formula, symmetry, functional, volume per atom [Å3/atom]
TiAg4, Immm, HSE06, 17
hexagonal B1 Ir1, P-6m2, r2SCAN+SOC, 11